regular Ga-O bond near the a-Al2O3/a-In3GaZn2O8 interface, 0.4 Å into the amorphous Al2O3 from interface 1, total charge 0, reaction: Ga-O + H2O → Ga-OH + H-O by HSE06 + transition-state theory with a kT/h prefactor (remark: one path at one site in one model; not checked against measurements) -> log10 of the zero-point-energy-corrected forward reaction frequency in Hz (s⁻¹) at 125 °C 3.2, log10 of the zero-point-energy-corrected forward reaction frequency in Hz (s⁻¹) at 400 °C 7.4
polar orthorhombic (Pca21) Hf0.5Zr0.5O2 with Ga on 6.25% of the cation sites and compensating vacancies on 1.56% of the O sites, clamped to the polar phase's (111) plane at -1% biaxial strain, in its own lowest orientation, one quasi-random Hf15Zr15Ga2O63 cell by r2SCAN+rVV10 -> effective coordination number of O 3.3, mean bond distance of O to its bonded neighbours 2.115 Å
the gas-phase dissociative ionization e⁻ + SiH3(NiPr2) → SiH2(NiPr2) + H⁺ + 2 e⁻ by B2GP-PLYP-D3(BJ)//ωB97X-D3(BJ) (remark: not checked against measurements) -> reaction threshold energy from thermochemistry at 0 K 17.26 eV
CH3O(ads) → CH3(ads) + O(ads) on the Ir(211) surface by harmonic transition-state theory on r2SCAN+rVV10//rev-vdW-DF2 (remark: the same calculation in rev-vdW-DF2 missed its lab check on barriers) -> log10(kf/s⁻¹) at 200 °C -2.6, log10(kf/s⁻¹) at 300 °C 0.2, log10(kf/s⁻¹) at 400 °C 2.1, log10 of the reverse rate coefficient in s⁻¹ per surface site at 300 °C, for unit coverages of the reacting species -7.9